First-principles data

Formula, System, Functional, Shortest distance from the molecule's N to the surface's Ru [Å], Closest approach of the molecule's Hf to any inhibitor S atom [Å], Height of the precursor Hf atom above the topmost heavy atom of the undisturbed layer [Å], Bader charge of the adsorbate [e]
bare Ru(0001) surface, "tetrakis(dimethylamido)hafnium adsorbed on a full inhibitor layer of benzenethiol (bound by PhSH → C6H5* + S* + ½ H2; 1.9 per nm²), less one molecule per cell,, 1.57 nm² periodic slab model", r2SCAN+rVV10, 2.26, 2.75, 1.4, 0.16